Task: estimate the RPBE//rev-vdW-DF2 result for RuO$_{4}$ adsorbed on CO-precovered Ru(0001) with 5.9 CO per nm² (1.02 nm² surface supercell) (remark: the same calculation in rev-vdW-DF2 missed its lab check on clean surfaces; a pose with a barely broken bond is lower; an adsorbed state may be short-lived; it may split as it lands; a ligand has nearly left the adsorbed molecule; it binds differently on the clean surface).
Answer: change in adsorption energy from the clean surface (positive if weaker) 1.68 eV